cyclo[C(CH2O)CHCHCHCH]_ad + O_ad → cyclo[C(CHO)CHCHCHCH]_ad + OH_ad on the (100) surface of Ir by harmonic transition-state theory on r²SCAN+rVV10//rev-vdW-DF2 (remark: the same calculation in rev-vdW-DF2 missed its lab check on barriers) => common logarithm of the rate constant of the forward reaction in s⁻¹ per site, at 200 °C and unit coverages -0.2, common logarithm of the rate constant of the forward reaction in s⁻¹ per site, at 300 °C and unit coverages 2.2, common logarithm of the rate constant of the forward reaction in s⁻¹ per site, at 400 °C and unit coverages 3.8, log10(k_rev/s⁻¹) at 300 °C, per site at unit coverages 0.4
the reaction cyclo[CH2CH2CH2CH2CH2]* → cyclo[CH2CH2CH2CH2CH]* + H* on Rh(100) by harmonic transition-state theory on rev-vdW-DF2 (remark: this method missed its lab check on barriers) => log10 of the forward rate constant in s⁻¹ at 200 °C 8.9, log10 of the forward rate constant in s⁻¹ at 300 °C 9.5, log10 of the forward rate constant in s⁻¹ at 400 °C 10.0, log10(k_rev/s⁻¹) at 300 °C, per site at unit coverages 7.5, log10 of the reactive sticking coefficient at 300 °C -0.8